Computed values

Compound; Space group; Case; Method; Remark; Theoretical Eg [eV]; experiment
BiSbTe3; C2/m; -; rVV10; -; 0.2; -
Mg2PbSiSb4; I-4; -0.8% biaxial strain in the (001) plane; optB88-vdW; doubtful: the gap is so narrow that the bands may be crossed or inverted; 0.1; -
YHfZr; P3m1; -; hybrid DFT (HSE06); -; 0.0; -
Cs3VO2S2; Imm2; -; PBEsol+U; -; 2.4; -
Ca2Au; Cmce; -0.5% uniaxial strain along [100]; hybrid DFT (HSE06); -; 0.0; -
HfCuGa; P-6m2; -; DFT (PBEsol); -; 0.0; -
SnO2; C2/m; -; hybrid DFT (HSE06); -; 3.5; SnO2 (phase not stated): band gap = 3.5 eV (before swift heavy ion irradiation)
AgCuCdSnSeS3; P1; -3% biaxial strain in the (010) plane; r2SCAN+D3(BJ)-ATM; -; 0.4; -
BiTaO4; I41/a; -; DFT (r2SCAN); -; 3.8; BiTaO4 (phase not stated): band gap = 2.6 eV
ZrSnNi4; F-43m; at 2.5 GPa; DFT (PBEsol); -; 0.0; -
MoAgGa2; P4/mmm; -; DFT (PBEsol); -; 0.0; -
Au3Si; Cmmm; -; DFT (PBEsol); -; 0.0; -
InSbO3; R3m; at 4.5 GPa; hybrid DFT (HSE06); -; 4.7; -
Ga3AlPN3; Pm; -0.8% uniaxial strain along [100]; HISS; -; 1.4; -
LuLaN2; R-3m; -; HSEsol+SOC; -; 0.7; -
TaNb6Zn; Pm-3; -; r2SCAN+SOC; -; 0.0; -
NiCoS2; R-3m; -; PBEsol+DMFT; -; 0.3; -
CrRu2Ga; Fm-3m; on the lattice of CrMn2Ga; PBEsol+DMFT; -; 0.0; -
Ca4BiTeSBr; I-4m2; -; hybrid DFT (HSE06); -; 1.9; -
MgSc2ZrO6; R3; -; HISS; -; 7.0; -
Cs3Cl2Br; P-3m1; -; DFT (PBEsol); -; 4.6; -
Cs2NaGaF6; Fm-3m; -; evGW@r2SCAN; -; 11.5; -
Cs3KS2; P-4m2; -; DD-PBE0; -; 3.9; -
LaTi2Si2C; P4/mmm; on the lattice of LaV2Si2C; BEEF-vdW; -; 0.0; -